First-principles data

According to DD-r2SCANH, trigonal AlGeO3 [P-31m] has a theoretical smallest direct gap of 6.436 eV. At the MACE-MPA-0 (machine-learned potential) level, Pb3ZnSeTe3 [Cm] (remark: without LO-TO splitting) shows a highest zone-center phonon frequency of 189 cm-1. At the DFT (PBEsol) level, monoclinic AgAlS2SnTe2 [C2] (remark: doubtful) shows a static dielectric constant of 12.6. According to r2SCAN+D4, trigonal BaBrHO [P3m1] has a highest zone-centre vibration of the computed cell of 3731 cm⁻¹.